## MnZr₂₇Te₂₆ (space group No. 187)
r2SCAN meta-GGA results
G: 56 GPa
tensile modulus: 141 GPa

## Zr₃BiTe (space group No. 129)
r²SCAN+rVV10 results
area-averaged γ of the equilibrium crystal shape (ECS): 0.48 J/m²
largest {hkl} Wulff area fraction: 67 %
Wulff shape flatness: 4.54
elongation of the equilibrium crystal habit: 1
equilibrium morphology sphericity: 0.64
5 nm particle formation energy: -0.411 eV/atom

## FePd₄ (space group No. 87)
r2SCAN meta-GGA results
lowest E_f (antisite pair): -0.11 eV

## LaC₂IO₆ (space group No. 15)
r²SCAN+rVV10 results
G: 24 GPa
tensile modulus: 64 GPa

## Zr₂AsTe₂ (space group No. 166)
vdW-DF3-opt2 results
D_calc: 6.66 g/cm³
energy above the convex hull of competing phases: -26 meV atom⁻¹
Fermi-level density of states: 0.40 per eV per atom

## (001) lanthanum monogermanide surface (space group No. 62)
r2SCAN meta-GGA results
surface energy γ: 0.78 J/m²

## sulvanite copper niobium selenide (space group No. 215)
r²SCAN+rVV10 results
elongation of the equilibrium crystal habit: 1
Wulff shape flatness: 1
area-averaged γ of the equilibrium crystal shape (ECS): 0.648 J/m²
5 nm particle formation energy: -0.456 eV/atom

## TlBa8Ag7Te8F8 (space group I-4m2)
r²SCAN+rVV10 results
mean atomic volume: 25.3 Å³ per atom